Calculated properties

Q: What does HSE06 on r2SCAN geometries give for an O atom (bonded to 1 In, 1 Ga and 2 Zn; 3.30 Å from the defect) at an O vacancy holding two H (charge +2; as one H on metal and a hydroxyl; the missing O was bonded to 2 In and 1 Ga; nearest metals Ga at 1.9 Å, In at 2.0 Å, In at 2.3 Å, Ga at 3.3 Å and Zn at 3.6 Å) in amorphous InGaZnO4 quenched at 3 K/ps (remark: such values missed their lab check; a learned potential made the glass)?
A: The ¹⁷O quadrupole coupling constant (C_Q) is -2.52 MHz.